Calculated properties

Q: What does HSE06 give for GaBr2I (space group P63/mmc) (-1.5% biaxial strain in the (11-20) plane)?
A: The theoretical min. direct gap is 2.038 eV.